We ran r2SCAN meta-GGA on the 99Ru Mössbauer parameters of Ru5 Sb1 Si2 Zr2 [#127] and found that its mean isomer shift against Ru metal is -0.41 mm/s.
We ran r2SCAN meta-GGA on the 99Ru Mössbauer parameters of intermetallic ScV2Ru3 [#123] and found that its mean isomer shift against Ru metal is 0.03 mm/s.
We ran r2SCAN meta-GGA on the 99Ru Mössbauer parameters of intermetallic Zr5Ru6Ga [#71] and found that its mean isomer shift against Ru metal is -0.18 mm/s.
We ran r2SCAN meta-GGA on the 99Ru Mössbauer parameters of intermetallic Ti2NbRu3 [#123] and found that its mean isomer shift against Ru metal is 0.03 mm/s.
We ran r2SCAN meta-GGA on the 99Ru Mössbauer parameters of intermetallic W2Ru5Ir [#139] and found that its mean isomer shift against Ru metal is 0.00 mm/s.
We ran r2SCAN meta-GGA on the 99Ru Mössbauer parameters of intermetallic NiRu4Ir [#38] and found that its mean isomer shift against Ru metal is -0.02 mm/s.
We ran r2SCAN meta-GGA on the 99Ru Mössbauer parameters of Hf2MoRu5B2 (hafnium molybdenum ruthenium boride) [#127] and found that its mean isomer shift against Ru metal is -0.11 mm/s.
We ran r2SCAN meta-GGA on the 99Ru Mössbauer parameters of intermetallic Ru5AuGa6 [#71] and found that its mean isomer shift against Ru metal is -0.66 mm/s.